Computed values

Within r2SCAN+D3(BJ), monoclinic ordered Hf0.25Ti0.25Zr0.5S2 (No. 5) is found to have a median energy of the optical transitions of 3.725 eV and an energy of mixing from HfZrS4 and TiZrS4 in the C2/c structure of 4.156 meV/atom.
Within sX-LDA, monoclinic PdPtS6Si2 (No. 8) is found to have a median energy of the optical transitions of 6.518 eV.
Within B3PW91, Sr4SnPbS6 (C2) is found to have a median energy of the optical transitions of 5.753 eV.
Within SCAN, monoclinic AlKSe2 (No. 15) is found to have a median energy of the optical transitions of 6.833 eV.
Within PBEsol, tetragonal Nb2O8ScY (No. 82) is found to have a median energy of the optical transitions of 7.437 eV and an energy of mixing from YNbO4 and ScNbO4 in the I41/a structure of 12.37 meV/atom.
monoclinic ordered MgSn0.5Ge1.5O3 (No. 8) was studied in PBEsol, where its median energy of the optical transitions equals 5.011 eV.
Within PBEsol, ZnSe (P42/mnm) is found to have a median energy of the optical transitions of 5.133 eV.
monoclinic ordered Sb2Se0.5Te2.5 (No. 10) was studied in r2SCAN+D4, where its median energy of the optical transitions equals 1.831 eV.
Within r2SCAN, pyrochlore lutetium stannate is found to have a median energy of the optical transitions of 9.636 eV.
Within r2SCAN, orthorhombic BaBiCuS3 (No. 63) is found to have a median energy of the optical transitions of 4.690 eV.
CdAl4As2P2S (Pm) was studied in r2SCAN0, where its median energy of the optical transitions equals 6.539 eV.
Within HSE06, Ca9TeSe2C9 (P-62m) is found to have a median energy of the optical transitions of 6.159 eV.
Within mTASK, rock-salt KBr (Fm-3m) is found to have a median energy of the optical transitions of 13.62 eV.
orthorhombic GeO7Sc2Si (No. 74) was studied in OFR2, where its median energy of the optical transitions equals 8.413 eV.
Within PBEsol, tetragonal ClInO4Sb2 (No. 123) is found to have a median energy of the optical transitions of 5.733 eV.
Sn4Hg2Se3Te3 (Pm) was studied in PBEsol, where its median energy of the optical transitions equals 1.681 eV.
cubic calcium hydride fluoride (No. 216) was studied in r2SCAN+rVV10, where its median energy of the optical transitions equals 9.210 eV.
Within PBEsol, rhombohedral CuLaS2 (No. 166) is found to have a median energy of the optical transitions of 5.255 eV.
arsenopyrite-type rhodium diphosphide was studied in r2SCAN, where its median energy of the optical transitions equals 3.497 eV.
tetragonal germanium disulfide (No. 137) was studied in MVS, where its median energy of the optical transitions equals 6.934 eV.
Within TPSSh, In4Al2P2SbAs3 (Pm) is found to have a median energy of the optical transitions of 4.471 eV.
Within TASK, BN (F-43m) is found to have a median energy of the optical transitions of 13.88 eV.
Within TM, Cd4S3Te (Cm) is found to have a median energy of the optical transitions of 4.774 eV.
Within SOGGA11, tetragonal beryllium oxide (No. 136) is found to have a median energy of the optical transitions of 14.03 eV.